Crystal; Symmetry; Functional; Density of states within about 0.2 eV of the Fermi level [states/eV per atom]
YZr2N3; I4/mmm; MS0; 0.257